baddeleyite-type HfO2, P at the O position, 3-coordinated O site, q = -1, off-centre P, free-carrier scattering excluded, 1e20 cm^-3, T = 300 K, relaxation-time approximation by HSE06 (partly with r²SCAN force constants) + T-matrix and Boltzmann transport (remark: the same calculation in r2SCAN missed its lab check on dopants that give free carriers; the defect's scattering is probably a little low; the host's anharmonic force constants fit less well than usual) -> vibrational frequency below which modes carry 50% of the phonon heat flux 2.1 THz, mean free path below which phonons carry 50% of the heat 34 nm
4H-SiC, Cl at the C position, 4H, h-site C, charge state 0, 1 unpaired electron(s), 1×10²⁰ cm⁻³, 300 K, RTA by PBEsol (partly with r²SCAN force constants) + T-matrix and Boltzmann transport (remark: the same calculation in r2SCAN missed its lab check; leaves out scattering by the defect's spin or reorientation; from a small supercell, whose images affect the defect strongly) -> vibrational frequency below which modes carry 50% of the phonon heat flux 2.6 THz, mean free path below which phonons carry 50% of the heat 1800 nm
α-Ga2O3, W at the Ga position, defects of charge +3 at 1×10²⁰ cm⁻³, 300 K, single-mode relaxation time approximation, no scattering by free electrons or holes by PBEsol (partly with r²SCAN force constants) + T-matrix and Boltzmann transport (remark: the same calculation in r2SCAN missed its lab check on dopants that give free carriers; the defect's scattering is probably a little low) -> vibrational frequency below which modes carry 50% of the phonon heat flux 2.2 THz, mean free path below which phonons carry 50% of the heat 50 nm
zinc-blende GaAs (F-43m), Ir at the Ga position, 1e20 neutral defects per cm³ at 300 K, in the relaxation time approximation by PBEsol (partly with r²SCAN force constants) + T-matrix and Boltzmann transport (remark: the same calculation in r2SCAN missed its lab check; rough, as its electronic state depends on the k-points; the force constants are rough; sensitive to a small gap between the defect's levels) -> vibrational frequency below which modes carry 50% of the phonon heat flux 2.0 THz, mean free path below which phonons carry 50% of the heat 48 nm